1. Cs2K3AuP2 (space group No. 194): r²SCAN+rVV10 calculated band-gap energy 0.6 eV
2. Tutton salt Rb2Ni(SeO4)2·6H2O: r²SCAN+U energy above the convex hull 0.0 meV atom⁻¹, mass per unit volume 2.91 g/cm3
3. TiWMn2 (space group No. 123): DFT-r2SCAN product of resistivity and electron mean free path along the least favourable axis 16.0 ×10⁻¹⁶ Ω m²
4. Ca2Au3ZnGe4 (space group No. 115): DFT-r2SCAN gold 5d occupation number per atom 9.6, occupied Au 5d band center relative to the Fermi level -5.30 eV, zinc 3d occupation number per atom 10, occupied Zn 3d band center relative to the Fermi level -7.59 eV, germanium 4s occupation number per atom 1.7, occupied Ge 4s band center relative to the Fermi level -8.58 eV
5. C6H4CuN4O2 (space group No. 19): r²SCAN+rVV10 avg. Bader charge (Cu) 1.19 e, avg. Bader charge (C) 0.46 e, avg. Bader charge (O) -1.22 e, avg. Bader charge (N) -0.49 e, avg. Bader charge (H) 0.10 e
6. Li2La2Si3 (space group No. 63): DFT-r2SCAN average QTAIM atomic volume of Li 3.6 Å^3, average QTAIM atomic volume of La 23.9 Å^3, average QTAIM atomic volume of Si 30.9 Å^3
7. GaPSe4 (space group P-42c): DFT-HSE06 calculated minimum direct band gap 2.47 eV, calculated Eg (with SOC) 2.32 eV
8. CaPtCuAl5 (space group No. 44): DFT-r2SCAN C44 52.1 GPa, C55 55.2 GPa, C66 65.2 GPa
9. BaRh2P2 (space group No. 139): DFT-r2SCAN C11 182 GPa, C12 70.3 GPa, C13 59.3 GPa, C33 125 GPa, C44 36.1 GPa, C66 92.1 GPa
10. MnGeTeO6 (space group No. 163): DFT-HSE06 largest magnitude of the magnetisation integrated over one Mn-centred atomic sphere 4.36 μB
11. HfZr2Zn3 (space group No. 123): DFT-r2SCAN C11 156 GPa, C12 99.3 GPa, C13 99.8 GPa, C33 156 GPa, C44 82.5 GPa, C66 82.2 GPa
12. LiCuU2O2Se2 (space group No. 115): r²SCAN shifted to the HSE06 gap calculated energy difference ΔE (absorption onset minus band gap) 0.11 eV, absorption threshold for vertical transitions at α = 10 μm⁻¹ 1.62 eV, 589 nm absorption coefficient due to k-conserving transitions 30 per μm, ideal solar cell efficiency for a 0.5 μm thick absorber with direct absorption only 29.6 %
13. Ca4GeSe5 (space group No. 79): r²SCAN+rVV10 shifted to the HSE06 gap absorption threshold for vertical transitions at α = 1 μm⁻¹ 2.97 eV, calculated energy difference ΔE (absorption onset minus band gap) 0.18 eV, absorption threshold for vertical transitions at α = 10 μm⁻¹ 2.97 eV, 589 nm absorption coefficient due to k-conserving transitions 0.00 per μm, ideal solar cell efficiency for a 0.5 μm thick absorber with direct absorption only 4.7 %
14. Tl2Mn2VSe4 (space group C2/m): DFT-r2SCAN electron effective mass me* at 16° to [101] 0.74 m0, electron effective mass along b 0.77 m0, electron effective mass me* at 20° to [10−1] 1.1 m0
15. Ca6Mg23 (space group No. 225): DFT-r2SCAN (remark: metallic, and in good metals electrons carry most of the heat) ratio of bulk modulus to shear modulus 1.65, speed of sound (longitudinal) 5.87 km s⁻¹, vt 3.40 km s⁻¹, mean sound velocity vm 3.77 km s⁻¹, Debye temperature θD 376 K, κ_min 0.79 W/(m·K)
16. BaFe2AsN2 (space group No. 11): DFT-r2SCAN (remark: elastically unstable) mass per unit volume 5.37 g/cm3